## dibismuth tetroxide in No. 160
DFT (r2SCAN) results
dNN(Bi–O): 2.04 Å

## LaFeNi₄ in No. 187
DFT (r2SCAN) results
PDOS(EF) of lanthanum 5d orbitals per eV per atom of La: 0.34
PDOS(EF) of lanthanum 4f orbitals per eV per atom of La: 0.073
PDOS(EF) of iron 3d orbitals per eV per atom of Fe: 0.60
PDOS(EF) of nickel 3d orbitals per eV per atom of Ni: 0.54

## AgV₂(PO₄)(P₂O₇) in No. 15
r²SCAN+U results
⟨V_Bader⟩(Ag): 20.6 Å^3
⟨V_Bader⟩(V): 8.0 Å^3
⟨V_Bader⟩(P): 2.7 Å^3
⟨V_Bader⟩(O): 13.9 Å^3

## NiBiSb in No. 31
DFT (r2SCAN) results
imaginary part of the interband dielectric function at 0.5 eV: 45
imaginary part of the interband dielectric function at 0.75 eV: 41
imaginary part of the interband dielectric function at 1 eV: 31
imaginary part of the interband dielectric function at 1.25 eV: 32
imaginary part of the interband dielectric function at 1.5 eV: 41
imaginary part of the interband dielectric function at 2 eV: 30

## LiTlNpF₆ in No. 163
r²SCAN+U results
dNN(Li–F): 2.06 Å
dNN(Np–F): 2.17 Å
dNN(Tl–F): 2.80 Å

## C₁₀H₁₂N₆O₂ in No. 14
r²SCAN+rVV10 shifted to the HSE06 gap results
refractive index n at 8° from [100] (λ = 589 nm): 1.57
refractive index n for 589 nm light polarised almost normal to the a–b plane: 1.89
refractive index nb at 589 nm: 1.97

## Fr₂KLuI₆ in No. 225
r²SCAN with spin–orbit coupling results
hole-band spin splitting: 0.00 meV
spin-splitting coefficient αVB: 0.00 eV Å
spin-splitting energy ΔE (CB): 0.00 meV
spin-splitting coefficient αCB: 0.00 eV Å

## Eu2RhIrSn4 in Amm2
DFT (r2SCAN) results
total magnetic moment per atom: 1.73 Bohr magnetons per atom